Calculated properties

Formula & Space group & Case & Theory & Remark & Result \\
\hline
rhodium aluminide (RhAl) & Pm3̄m & vacancy-mediated migration of Co, on the Rh sublattice, in a pair with one Rh vacancy & PBEsol on r2SCAN geometries & not checked against measurements; an upper bound; activation energies built on it missed their lab check & barrier to long-range 3D migration 3.56 eV; E_saddle,max (solute hops) − E_min (solute–vacancy pair) 3.54 eV \\
diffusion of the pair of substitutional Cu and a vacancy on Si sites in bulk fluorite NiSi2 & - & - & DFT-PBEsol & not checked against measurements & Em 1.57 eV \\
Al3 Ru2 & I4/mmm & vacancy-mediated migration of Au, on the Ru sublattice, in a pair with one Ru vacancy & DFT-r2SCAN & not checked against measurements; an upper bound; activation energies built on it missed their lab check & migration energy in the (001) plane 3.48 eV; upper bound on the migration barrier for three-dimensional diffusion 6.89 eV; E_saddle,max (solute hops) − E_min (solute–vacancy pair) 2.52 eV \\
diffusion of the pair of substitutional Sn and a vacancy on Si sites along the (114)[1-10] symmetric tilt grain boundary in C11b MoSi2 & - & - & DFT-PBEsol & not checked against measurements & barrier height for diffusive migration along [11̄0] 3.30 eV; barrier height for diffusive migration along [221̄] 4.16 eV; lowest-direction migration energy relative to bulk 2.43 eV \\
titanium diboride (TiB₂) & P6/mmm & vacancy-mediated migration of Zr, on the Ti sublattice, in a pair with one Ti vacancy & RPBE on r2SCAN geometries & not checked against measurements; activation energies built on it missed their lab check & migration energy in the (001) plane 6.14 eV; upper bound on the migration barrier for three-dimensional diffusion 10.49 eV; E_saddle,max (solute hops) − E_min (solute–vacancy pair) 6.14 eV \\
diffusion of the pair of substitutional S and a vacancy on Si sites along the coincidence interface of tetragonal MoSi2(110) with N-terminated WC-type TaN(0001) & - & matched at 4:9 surface cells, rotated by 0.1°, TaN strained by 2.8% and 2.5% & RPBE & the same calculation in r2SCAN missed its lab check; an idealized interface & barrier height for diffusive migration along [1̄11] 2.15 eV; in-plane diffusion barrier normal to [1̄11] 2.15 eV; lowest-direction migration energy relative to bulk 1.10 eV; migration barrier in the easiest direction minus the bulk's, plus the segregation energy -0.17 eV \\
N_i migration along the (131) twin boundary of C54-phase TiSi₂ & - & axes labelled shortest to longest as a, b, c & DFT-r2SCAN & not checked against measurements & barrier height for diffusive migration along [101̄] 1.73 eV; in-plane diffusion barrier normal to [101̄] 2.03 eV; lowest-direction migration energy relative to bulk 0.80 eV; migration barrier in the easiest direction minus the bulk's, plus the segregation energy -0.21 eV \\
ditungsten carbide (W₂C) & P3̄1m & migration of the Fe interstitial & optB86b-vdW on r2SCAN geometries & not checked against measurements & migration energy in the (001) plane 1.76 eV; barrier to long-range 3D migration 1.78 eV; solution energy at the highest saddle point, relative to bulk Fe 4.60 eV \\
Ta2AlC & P63/mmc & Be migration by the interstitial mechanism & PBEsol on r2SCAN geometries & not checked against measurements & migration energy in the (001) plane 1.11 eV; upper bound on the migration barrier for three-dimensional diffusion 4.98 eV; solution energy at the highest saddle point, relative to bulk Be 1.96 eV \\
Al1 Os1 & Pm3̄m & vacancy-mediated migration of Ti, begun from Ti on an Os site and an Os vacancy, lowest pair configuration with Ti relocated to an Al site & optB86b-vdW on r2SCAN geometries & not checked against measurements; an upper bound; activation energies built on it missed their lab check & barrier to long-range 3D migration 3.13 eV; E_saddle,max (solute hops) − E_min (solute–vacancy pair) 1.75 eV \\
NiSi & Pnma & interstitial Ni & RPBE & the same calculation in r2SCAN missed its lab check on diffusion in compounds; the path runs obliquely to this direction & energy barrier for migration in the a direction, Em 1.87 eV; diffusion activation energy Q along the a axis, defect formation plus migration, stoichiometric composition at 300 °C 3.09 eV \\
calcium fluoride (CaF₂) & Fm3̄m & migration of the Cr interstitial, path: the lowest for long-range travel, charge +1 & DFT-r2SCAN & depends on the cell's size; not checked against measurements & migration energy 1.58 eV; migration volume (positive if pressure raises the barrier) 12.9 Å³ \\
diffusion of the pair of substitutional Mo and a vacancy on Al sites along the Σ5 (310)[001] symmetric tilt grain boundary in CsCl-type IrAl & - & - & DFT-r2SCAN & not checked against measurements; not relaxed in its magnetic state & barrier height for diffusive migration along [001] 2.11 eV; lowest-direction migration energy relative to bulk -1.64 eV; migration barrier in the easiest direction minus the bulk's, plus the segregation energy -3.13 eV \\
trinickel silicide (Ni₃Si) & Pm3̄m & migration of the Zn interstitial & DFT-r2SCAN & not checked against measurements & migration energy in the (001) plane 0.74 eV; barrier to long-range 3D migration 1.24 eV; solution energy at the highest saddle point, relative to bulk Zn 4.67 eV; ΔE (true interstitial − most stable form, on a host atom's site) 0.61 eV; interstitial migration energy Em along a path that never takes a substitutional site 1.04 eV \\
zirconium diboride (ZrB₂) & P6/mmm & vacancy-mediated migration of Nb, on the Zr sublattice, in a pair with one Zr vacancy & PBEsol on r2SCAN geometries & not checked against measurements; activation energies built on it missed their lab check & migration energy in the (001) plane 6.89 eV; upper bound on the migration barrier for three-dimensional diffusion 8.55 eV; E_saddle,max (solute hops) − E_min (solute–vacancy pair) 6.89 eV \\
RuSi & Pm-3m & W migration by the vacancy mechanism, on Si's site, paired with a vacancy of Si & optB86b-vdW on r2SCAN geometries & not checked against measurements; an upper bound; activation energies built on it missed their lab check & barrier to long-range 3D migration 3.49 eV; E_saddle,max (solute hops) − E_min (solute–vacancy pair) 2.58 eV \\
titanium silicon carbide (Ti₃SiC₂) & P6₃/mmc & migration of the Ag interstitial & RPBE on r2SCAN geometries & not checked against measurements & migration energy in the (001) plane 0.06 eV; solution energy at the highest saddle point, relative to bulk Ag 2.27 eV \\
substitutional Nb–V_Ni pair diffusion along the Σ3 (111)[11̄0] symmetric tilt grain boundary in CsCl-type NiAl & - & - & DFT-PBEsol & not checked against measurements; the defect's lowest form includes an antisite, and might come apart; a lower path may exist & barrier height for diffusive migration along [11̄0] 2.75 eV; barrier height for diffusive migration along [112̄] 2.75 eV; lowest-direction migration energy relative to bulk 0.14 eV; migration barrier in the easiest direction minus the bulk's, plus the segregation energy -1.14 eV \\
tantalum hemicarbide (Ta₂C) & P3̄m1 & vacancy-mediated migration of Bi, on the Ta sublattice, in a pair with one Ta vacancy & PBEsol on r2SCAN geometries & not checked against measurements; activation energies built on it missed their lab check & migration energy in the (001) plane 5.43 eV; upper bound on the migration barrier for three-dimensional diffusion 7.41 eV; E_saddle,max (solute hops) − E_min (solute–vacancy pair) 5.43 eV \\
molybdenum mononitride (MoN) & Pnma & migration of the Nb interstitial, axes b < c < a & DFT-r2SCAN & not checked against measurements; the perfect host can distort, which makes this less sure & energy barrier for migration parallel to [010] 2.56 eV; barrier to long-range 3D migration 2.61 eV; solution energy at the highest saddle point, relative to bulk Nb 9.48 eV; ΔE (true interstitial − most stable form, on a host atom's site) 1.67 eV; interstitial migration energy Em along a path that never takes a substitutional site 1.87 eV \\
diffusion of the interstitial B along the Σ5 (310)[001] symmetric tilt grain boundary in θ-CuAl2 & - & - & RPBE & not checked against measurements; some host atoms leave their sites in the lowest form & barrier height for diffusive migration along [001] 0.54 eV \\
TaN & P-6m2 & Rh migration by the interstitial mechanism & optB86b-vdW on r2SCAN geometries & not checked against measurements & migration energy in the (001) plane 2.35 eV; upper bound on the migration barrier for three-dimensional diffusion 3.79 eV; solution energy at the highest saddle point, relative to bulk Rh 13.19 eV \\
Mo3Si & Pm-3n & Os migration by the vacancy mechanism, on Mo's site, paired with a vacancy of Mo & PBEsol on r2SCAN geometries & not checked against measurements; an upper bound; activation energies built on it missed their lab check & barrier to long-range 3D migration 3.02 eV; E_saddle,max (solute hops) − E_min (solute–vacancy pair) 2.60 eV \\
Nb4N3 & I4/mmm & Cr migration by the interstitial mechanism & PBEsol on r2SCAN geometries & not checked against measurements & barrier to long-range 3D migration 2.69 eV; solution energy at the highest saddle point, relative to bulk Cr 7.58 eV \\